First-principles data

According to r²SCAN+rVV10, rhombohedral Cl6CsRu [R-3m, No. 166] has a crystallographic density D_x of 3.31 g/cc, a formation energy ΔE_cp relative to the most competing phases of 8 meV per atom and a cohesive energy per atom of 3.10 eV/atom.

According to r²SCAN, Ni3US4 [Pm-3n] (no spin) has a bulk modulus of 126 GPa.

According to r²SCAN+U+rVV10, MnO(OH)2 [Cc] has a crystallographic density D_x of 3.86 g/cc and a formation energy ΔE_cp relative to the most competing phases of 75 meV per atom. When MnO(OH)2 (amorphous) is measured, the density is 2.58 g/cm³.

According to r²SCAN, hexagonal H9MoPu [P-6m2, No. 187] has a largest atom-resolved magnetic moment of 4.53 Bohr magnetons, a magnetization of 0.00 T and an energy by which FM order is favored over the best competing order of -28.1 meV per magnetic atom.